Calculated properties

Formula	Case	Theory	Remark	Result
Mg in place of Al paired with a vacancy of N at the 180° domain wall on (10-10) in wurtzite AlN	the zigzag inversion boundary IDB*, charge +2, defect at (0.333, 0.667, 0) and (-0.333, 0.333, 0) of the non-polar parent's cell, one defect per 93 Å² of wall, wall moving held flat	PBEsol on r2SCAN+rVV10 geometries	not checked against measurements; uncorrected for its images' field, which can attract the wall	overall energy barrier for the domain wall to pass the defect, easier direction 3.433 eV; maximum cumulative energy rise as the domain wall passes the defect, harder direction 3.684 eV
a vacancy of O at the 180° domain wall on (100) in polar orthorhombic (Pca21) ZrO2	with the tetragonal pattern kept and the polar layers in register, charge +2, defect at (0.25, 0.75, 0.25) of the non-polar parent's cell, 3-fold O site, one defect per 51 Å² of wall, wall moving with oxygen staying in its cation tetrahedron	r2SCAN on r2SCAN+rVV10 geometries	not checked against measurements; the defect changes its form as the wall passes; a layer can be half reversed, so the wall's places are only nominal; the wall slides freely from some places; the fixed cell favours places midway through a step; depends on the cell's width; uncorrected for its images' field, which can attract the wall	overall energy barrier for the domain wall to pass the defect, easier direction 0.692 eV; maximum cumulative energy rise as the domain wall passes the defect, harder direction 0.702 eV
Al in place of Hf paired with a vacancy of O at the 180° domain wall on (100) in polar orthorhombic (Pca21) HfO2	with the tetragonal pattern kept and the polar layers in register, charge +1, defect at (0, 0, 0) and (0.25, -0.25, -0.25) of the non-polar parent's cell, 3-fold O site, one defect per 51 Å² of wall, wall moving with oxygen staying in its cation tetrahedron	r2SCAN on r2SCAN+rVV10 geometries	not checked against measurements; the wall slides freely from some places; the fixed cell favours places midway through a step; depends on the cell's width; uncorrected for its images' field, which can attract the wall	overall energy barrier for the domain wall to pass the defect, easier direction 0.594 eV; maximum cumulative energy rise as the domain wall passes the defect, harder direction 1.101 eV
Sc in place of Al paired with Sc in place of Al at the 180° domain wall on (10-10) in wurtzite AlN	the zigzag inversion boundary IDB*, charge 0, defect at (0.333, 0.667, 0) and (-0.333, 0.333, 0.5) of the non-polar parent's cell, one defect per 93 Å² of wall, wall moving held flat	HSE06 on r2SCAN+rVV10 geometries	not checked against measurements	overall energy barrier for the domain wall to pass the defect, easier direction 3.215 eV; maximum cumulative energy rise as the domain wall passes the defect, harder direction 3.217 eV; DW migration barrier, defect-free, same wall area 3.071 eV
polar orthorhombic Pca2₁ Hf0.5Zr0.5O2 with Gd on an Hf site paired with a vacant O site at the 180° domain wall on (010)	tetragonal distortion pattern retained, polar layers in registry, alternating cation planes along [001], q = +1, defect pair at fractional coordinates (0, 0, 0) and (0.25, -0.25, 0.25) of the nonpolar parent, 3-coordinate O site, 53 Å² of wall per pair, wall migration without oxygen leaving its cation tetrahedron	LDA on r2SCAN+rVV10 geometries	not checked against measurements; the wall slides freely from some places; a well on the path isn't counted; uncorrected for its images' field, which can attract the wall	overall energy barrier for the domain wall to pass the defect, easier direction 0.703 eV; maximum cumulative energy rise as the domain wall passes the defect, harder direction 0.895 eV
substitutional yttrium at the Hf site in the 180° polarization domain wall lying on (110) in Pca2_1 Hf0.5Zr0.5O2	with the tetragonal pattern reversed and the polar layers in register, cations ordered in planes that alternate along c, charge -1, defect at (0, 0, 0) of the non-polar parent's cell, one defect per 74 Å² of wall, wall moving with oxygen crossing the cation plane	PBEsol on r2SCAN+rVV10 geometries	not checked against measurements; depends on the cell's width; uncorrected for its images' field, which can attract the wall	overall energy barrier for the domain wall to pass the defect, easier direction 0.314 eV; maximum cumulative energy rise as the domain wall passes the defect, harder direction 0.353 eV
substitutional silicon at the Zr site in the 180° polarization domain wall lying on (010) in Pca2_1 ZrO2	tetragonal mode in phase across the wall, in-register polar layers, 0 charge state, defect position (0, 0, 0) in nonpolar parent cell units, one defect every 54 Å² of wall, non-crossing wall motion (O within its cation tetrahedron)	r2SCAN+rVV10	not checked against measurements; the defect partly reverses its neighbours; the wall slides freely from some places	overall energy barrier for the domain wall to pass the defect, easier direction 0.967 eV; maximum cumulative energy rise as the domain wall passes the defect, harder direction 0.967 eV
vacant O site at the 180° domain wall lying in the (100) plane of the polar o-phase (Pca2₁) of HfO2	with the tetragonal pattern reversed and the polar layers in register, charge +2, defect at (0.25, 0.25, 0.25) of the non-polar parent's cell, 4-fold O site, one defect per 51 Å² of wall, wall moving with oxygen crossing the cation plane	r2SCAN+rVV10	not checked against measurements; the wall slides freely from some places; uncorrected for its images' field, which can attract the wall	overall energy barrier for the domain wall to pass the defect, easier direction 0.432 eV; maximum cumulative energy rise as the domain wall passes the defect, harder direction 0.435 eV
complex of B-for-Al and Sc-for-Al substitutions at a (11-20)-plane 180° domain wall in the wurtzite phase of AlN	armchair-type inversion boundary, defect complex of charge 0 at fractional coordinates (0.333, 0.667, 0) and (-0.333, 0.333, -0.5) of the nonpolar parent phase, one per 107 Å² of wall, flat-wall motion imposed	LDA on r2SCAN+rVV10 geometries	not checked against measurements	overall energy barrier for the domain wall to pass the defect, easier direction 2.054 eV; maximum cumulative energy rise as the domain wall passes the defect, harder direction 2.143 eV; DW migration barrier, defect-free, same wall area 1.946 eV
Sc in place of Zr at the 180° domain wall on (010) in polar orthorhombic (Pca21) ZrO2	with the tetragonal pattern kept and the polar layers in register, charge -1, defect at (0, 0, 0) of the non-polar parent's cell, one defect per 54 Å² of wall, wall moving with oxygen staying in its cation tetrahedron	r2SCAN on r2SCAN+rVV10 geometries	not checked against measurements; the wall slides freely from some places; uncorrected for its images' field, which can attract the wall	overall energy barrier for the domain wall to pass the defect, easier direction 0.225 eV; maximum cumulative energy rise as the domain wall passes the defect, harder direction 0.226 eV
substitutional strontium at the Hf site in the 180° polarization domain wall lying on (100) in Pca2_1 HfO2	tetragonal mode in phase across the wall, in-register polar layers, -2 charge state, defect position (0, 0, 0) in nonpolar parent cell units, one defect every 51 Å² of wall, non-crossing wall motion (O within its cation tetrahedron)	r2SCAN on r2SCAN+rVV10 geometries	not checked against measurements; the fixed cell favours places midway through a step; depends on the cell's width; uncorrected for its images' field, which can attract the wall	overall energy barrier for the domain wall to pass the defect, easier direction 0.504 eV; maximum cumulative energy rise as the domain wall passes the defect, harder direction 0.513 eV
Si_Al + C_N complex at the (10-10)-plane 180° domain wall in wurtzite AlN	IDB* zigzag inversion boundary, net charge 0 on the defect, crystal coordinates (0.333, 0.667, 0) and (-0.333, 0.333, 0) in the non-polar parent cell, defect density on the wall 1 per 93 Å², wall moving as a whole flat front	HSE06 on r2SCAN+rVV10 geometries	not checked against measurements	overall energy barrier for the domain wall to pass the defect, easier direction 3.420 eV; maximum cumulative energy rise as the domain wall passes the defect, harder direction 3.478 eV; DW migration barrier, defect-free, same wall area 3.071 eV
Mg in place of Al paired with O in place of N at the 180° domain wall on (21-30) in wurtzite AlN	an IDB* with a kink every 2½ cells, whose step moves those kinks, charge 0, defect at (0.333, 0.667, 0) and (-0.333, 0.333, 0) of the non-polar parent's cell, one defect per 82 Å² of wall	PBEsol on r2SCAN+rVV10 geometries	not checked against measurements	overall energy barrier for the domain wall to pass the defect, easier direction 1.148 eV; maximum cumulative energy rise as the domain wall passes the defect, harder direction 1.182 eV; DW migration barrier, defect-free, same wall area 0.940 eV
substitutional aluminum at the Hf site in the 180° polarization domain wall lying on (010) in Pca2_1 Hf0.5Zr0.5O2	same tetragonal pattern in both domains, no polar-layer offset, cation species alternating by plane along [001], defect charge -1, site (0, 0, 0) of the nonpolar parent cell, wall area per defect 53 Å², wall moving by the shift-inside path (O stays within its cation tetrahedron)	LDA on r2SCAN+rVV10 geometries	not checked against measurements; the wall slides freely from some places; uncorrected for its images' field, which can attract the wall	overall energy barrier for the domain wall to pass the defect, easier direction 0.507 eV; maximum cumulative energy rise as the domain wall passes the defect, harder direction 0.507 eV
complex of B-for-Ga and Sc-for-Ga substitutions at a (10-10)-plane 180° domain wall in the wurtzite phase of GaN	IDB* zigzag inversion boundary, net charge 0 on the defect, crystal coordinates (0.333, 0.667, 0) and (-0.667, -0.333, 0) in the non-polar parent cell, defect density on the wall 1 per 99 Å², wall moving as a whole flat front	r2SCAN+rVV10	not checked against measurements	overall energy barrier for the domain wall to pass the defect, easier direction 3.697 eV; maximum cumulative energy rise as the domain wall passes the defect, harder direction 3.697 eV; DW migration barrier, defect-free, same wall area 3.439 eV
N replacing a host O atom at the head-to-tail 90° domain wall lying in the (011) plane of orthorhombic HfO2 (Pca2_1, No. 29)	a twin that exchanges b and c, by the operation (a,c,b), charge -1, defect at (0.25, 0.75, 0.25) of the non-polar parent's cell, O site 3-fold in one domain and 4-fold in the other, one defect per 74 Å² of wall, wall moving with oxygen staying in its cation tetrahedron	PBEsol on r2SCAN+rVV10 geometries	not checked against measurements; the periodic cell distorts the wall's potential step; the wall slides freely from some places; uncorrected for its images' field, which can attract the wall	overall energy barrier for the domain wall to pass the defect, easier direction 0.141 eV; maximum cumulative energy rise as the domain wall passes the defect, harder direction 0.564 eV
Ti in place of Hf at the 180° domain wall on (100) in polar orthorhombic (Pca21) Hf0.5Zr0.5O2	with the tetragonal pattern reversed and the polar layers in register, cations ordered in planes that alternate along c, charge 0, defect at (0, 0, 0) of the non-polar parent's cell, one defect per 51 Å² of wall, wall moving with oxygen crossing the cation plane	PBEsol on r2SCAN+rVV10 geometries	not checked against measurements; the wall slides freely from some places	overall energy barrier for the domain wall to pass the defect, easier direction 0.239 eV; maximum cumulative energy rise as the domain wall passes the defect, harder direction 0.249 eV
polar orthorhombic Pca2₁ Hf0.5Zr0.5O2 with Si on an Hf site paired with a vacant O site at the 180° domain wall on (010)	tetragonal distortion pattern retained, polar layers in registry, alternating cation planes along [001], q = 0, defect pair at fractional coordinates (0, 0, 0) and (0.25, -0.25, 0.25) of the nonpolar parent, 3-coordinate O site, 53 Å² of wall per pair, wall migration without oxygen leaving its cation tetrahedron	LDA on r2SCAN+rVV10 geometries	not checked against measurements; the defect partly reverses its neighbours; the wall slides freely from some places; only estimated from the clean wall's barrier	overall energy barrier for the domain wall to pass the defect, easier direction 1.158 eV; maximum cumulative energy rise as the domain wall passes the defect, harder direction 1.234 eV
polar orthorhombic Pca2₁ HfO2 with Y on an Hf site paired with a vacant O site at the 180° domain wall on (100)	with the tetragonal pattern reversed and the polar layers in register, charge +1, defect at (0, 0, 0) and (-0.25, -0.25, 0.25) of the non-polar parent's cell, 3-fold O site, one defect per 51 Å² of wall, wall moving with oxygen crossing the cation plane	r2SCAN+rVV10	not checked against measurements; the wall slides freely from some places; uncorrected for its images' field, which can attract the wall	overall energy barrier for the domain wall to pass the defect, easier direction 1.277 eV; maximum cumulative energy rise as the domain wall passes the defect, harder direction 1.346 eV
proton bound to O at the head-to-tail 90° domain wall on (011) in polar orthorhombic (Pca21) HfO2	a twin that exchanges b and c, by the operation (a,c,b), charge +1, defect at (0.25, 0.75, 0.75) of the non-polar parent's cell, 3-fold O site, one defect per 74 Å² of wall, wall moving with oxygen staying in its cation tetrahedron	PBEsol on r2SCAN+rVV10 geometries	not checked against measurements; the periodic cell distorts the wall's potential step; the wall slides freely from some places; uncorrected for its images' field, which can attract the wall	overall energy barrier for the domain wall to pass the defect, easier direction 0.379 eV; maximum cumulative energy rise as the domain wall passes the defect, harder direction 0.613 eV
La in place of Hf at the head-to-tail 90° domain wall on (011) in polar orthorhombic (Pca21) Hf0.5Zr0.5O2	a twin that exchanges b and c, by the operation (a,c,b), cations ordered in planes that alternate along a, charge -1, defect at (0, 0, 0) of the non-polar parent's cell, one defect per 75 Å² of wall, wall moving with oxygen staying in its cation tetrahedron	HSE06 on r2SCAN+rVV10 geometries	not checked against measurements; the periodic cell distorts the wall's potential step; the wall slides freely from some places; uncorrected for its images' field, which can attract the wall	overall energy barrier for the domain wall to pass the defect, easier direction 0.254 eV; maximum cumulative energy rise as the domain wall passes the defect, harder direction 0.421 eV